First-principles data

r2SCAN+D3(BJ) gives a 2D form of InS3Si (space group C2/m, monoclinic) (layer count 1) an avg. NN distance rNN of 2.214 Å, a thickness between the outermost atoms of 8.654 Å, a unit-cell parameter a of 3.518 Å and a unit-cell parameter b of 11.81 Å.